mono-F-terminated Ge(100)-(2×1) (one F bonded to each dimer atom), etch step (*Ge)GeF3 + Br(g) → *Ge• + GeBrF3(g) (Br• breaking the last Ge-Ge back bond; once the site has reacted with 2 F2), 1.28 nm² cell
functional: r2SCAN+rVV10
remark: its electronic state is in doubt; the saddle covers only a later part of the step; without the halogen atom's spin-orbit coupling
ΔZPE of the transition state relative to the separated reactants: 0.01 eV

GeSe2 (amorphous), reaction Ge-Se + NH3 → Ge-NH2 + H-Se of one molecule with one Ge-Se bond, at one 2.4 Å bond picked for a low transition state, with the attacked Ge bonded to 4 Se, and the leaving Se to 2 Ge at an angle of 79° to the bond
functional: r2SCAN+rVV10
remark: a learned potential made the glass; a higher saddle may lie on the way
ZPE(TS) − ZPE(free gas) − ZPE(empty glass): -0.05 eV